monoclinic Ru₃Co₂Al₅ intermetallic (P2/m, #10)
functional: PBEsol
ρ(300 K): 11 μΩ·cm

tetragonal BNi₄P (P4/mmm, #123)
functional: PBEsol
ρ(300 K): 9 μΩ·cm

trigonal NiTiAl₂ intermetallic (P3m1, #156)
functional: r²SCAN
ρ(300 K): 132 μΩ·cm

rhombohedral CGe₂Sn (R3m, #160), -2% equibiaxial strain in (0001)
functional: PBEsol
remark: doubtful
ρ(300 K): 78 μΩ·cm

orthorhombic CNNbTa (Imm2, #44), keeping the TaMoCN lattice
functional: r²SCAN
ρ(300 K): 39 μΩ·cm

tetragonal lanthanum rhodium gallium germanide (LaRh₂GaGe) (I4mm, #107)
functional: r²SCAN
ρ(300 K): 26 μΩ·cm

tetragonal scandium zirconium aluminum carbide (Sc₂ZrAlC) (P4/mmm, #123)
functional: r²SCAN
ρ(300 K): 25 μΩ·cm

CoAlSi (P21/m)
functional: PBEsol
ρ(300 K): 35 μΩ·cm

tetragonal Mo₂Rh intermetallic (I4/mmm, #139)
functional: r²SCAN
ρ(300 K): 9 μΩ·cm

PtAu3 (Pmm2)
functional: r²SCAN
ρ(300 K): 5 μΩ·cm

trigonal CN₂Nb₆ (P312, #149)
functional: r²SCAN
ρ(300 K): 24 μΩ·cm

trigonal As₂CNV₄ (P3̄m1, #164)
functional: PBEsol
ρ(300 K): 39 μΩ·cm

HfCuPtPd (Pmmm)
functional: PBEsol
ρ(300 K): 35 μΩ·cm

tetragonal GeNb₂Ni₂Si (P4mm, #99)
functional: PBEsol
ρ(300 K): 28 μΩ·cm

hexagonal molybdenum tungsten carbide (MoWC₂) (P6₃/mmc, #194)
functional: PBEsol
ρ(300 K): 31 μΩ·cm

cubic CaLaCd₂ intermetallic (Fm3̄m, #225)
functional: PBEsol
ρ(300 K): 30 μΩ·cm